DFT results

Task: estimate the rev-vdW-DF2 with spin-orbit coupling result for a 3-layer stack of α-In2Se3-type Ga2Se3 (fourfold side up) in AcBbA BaCcB CbAaC stacking (stacking listed bottom to top, anions in uppercase) (remark: not checked against measurements; rough, as the gap is nearly or fully closed).
Answer: share of the conduction band minimum on layer 2 from the bottom 0.00 % and share of the conduction band minimum on layer 3 from the bottom 0.00 %